DFT results

Compound  Space group  Functional  Calculated band gap Eg [eV]
tetragonal MgInGaTe₄  I4̄, no. 82  r2SCAN+rVV10  1.08